With r2SCAN, we obtain for Y4InN3 (P63/mmc) a ratio of absorption cross-section to particle volume for a small sphere suspended in water at wavelengths of 400 to 700 nm of 24 μm²/μm³ and a ratio of absorption cross-section to particle volume for a small sphere suspended in water at wavelengths of 700 to 1350 nm of 11 μm²/μm³.
Calculations on In5Sn (R32) with r2SCAN yield a ratio of absorption cross-section to particle volume for a small sphere suspended in water at wavelengths of 400 to 700 nm of 3.4 μm²/μm³ and a ratio of absorption cross-section to particle volume for a small sphere suspended in water at wavelengths of 700 to 1350 nm of 0.83 μm²/μm³.
With r2SCAN, we obtain for Rh$_3$Ho$_5$ (P6$_3$/mcm) a ratio of absorption cross-section to particle volume for a small sphere suspended in water at wavelengths of 400 to 700 nm of 15 μm²/μm³ and a ratio of absorption cross-section to particle volume for a small sphere suspended in water at wavelengths of 700 to 1350 nm of 4.8 μm²/μm³.
With r2SCAN, we obtain for YCo4B (P6/mmm) a ratio of absorption cross-section to particle volume for a small sphere suspended in water at wavelengths of 400 to 700 nm of 16 μm²/μm³ and a ratio of absorption cross-section to particle volume for a small sphere suspended in water at wavelengths of 700 to 1350 nm of 4.2 μm²/μm³.
Calculations on Ga$_3$PtMg$_4$ (Pmm2) with r2SCAN yield a ratio of absorption cross-section to particle volume for a small sphere suspended in water at wavelengths of 400 to 700 nm of 12 μm²/μm³ and a ratio of absorption cross-section to particle volume for a small sphere suspended in water at wavelengths of 700 to 1350 nm of 3.2 μm²/μm³.
Calculations on Ti6AlP2 (P-62m) with r2SCAN yield a ratio of absorption cross-section to particle volume for a small sphere suspended in water at wavelengths of 400 to 700 nm of 15 μm²/μm³ and a ratio of absorption cross-section to particle volume for a small sphere suspended in water at wavelengths of 700 to 1350 nm of 3.7 μm²/μm³.
With r2SCAN, we obtain for AuPd$_{14}$Sc (P4/mmm) a ratio of absorption cross-section to particle volume for a small sphere suspended in water at wavelengths of 400 to 700 nm of 17 μm²/μm³ and a ratio of absorption cross-section to particle volume for a small sphere suspended in water at wavelengths of 700 to 1350 nm of 3.3 μm²/μm³.
With r2SCAN, we obtain for Al$_2$Ni$_8$P (Immm) a ratio of absorption cross-section to particle volume for a small sphere suspended in water at wavelengths of 400 to 700 nm of 21 μm²/μm³ and a ratio of absorption cross-section to particle volume for a small sphere suspended in water at wavelengths of 700 to 1350 nm of 4.6 μm²/μm³.
With r2SCAN, we obtain for NiTi (Pnma) a ratio of absorption cross-section to particle volume for a small sphere suspended in water at wavelengths of 400 to 700 nm of 11 μm²/μm³ and a ratio of absorption cross-section to particle volume for a small sphere suspended in water at wavelengths of 700 to 1350 nm of 4.3 μm²/μm³.
Calculations on Ga$_2$Sc (Imma) with r2SCAN yield a ratio of absorption cross-section to particle volume for a small sphere suspended in water at wavelengths of 400 to 700 nm of 11 μm²/μm³ and a ratio of absorption cross-section to particle volume for a small sphere suspended in water at wavelengths of 700 to 1350 nm of 6.1 μm²/μm³.
With r2SCAN, we obtain for LaAgAu (Pmma) a ratio of absorption cross-section to particle volume for a small sphere suspended in water at wavelengths of 400 to 700 nm of 34 μm²/μm³ and a ratio of absorption cross-section to particle volume for a small sphere suspended in water at wavelengths of 700 to 1350 nm of 4.3 μm²/μm³.
With r2SCAN, we obtain for Ga$_2$PdCa (Cmcm) a ratio of absorption cross-section to particle volume for a small sphere suspended in water at wavelengths of 400 to 700 nm of 20 μm²/μm³ and a ratio of absorption cross-section to particle volume for a small sphere suspended in water at wavelengths of 700 to 1350 nm of 6.0 μm²/μm³.